DFT results

Task: estimate the DFT-LDA result for VAlCs₂Te₄ in C2, monoclinic (remark: doubtful: it includes the strain energy of another functional's geometry).
Answer: mixing energy relative to CsVTe₂ and CsAlTe₂ in the C2/c structure 48.12 meV per atom